Calculated properties

HSE06 run on Cd₅ZnS₆ (No. 6), neutral Cd-site vacancy (V_Cd) (site 5 of 5), 24-site supercell finished: computed widest gap near the Fermi level = 1.739 eV, computed gap between filled and empty levels = 0.000 eV, net spin moment of the cell = 2 μB, largest spin moment on one atom = 0.323 μB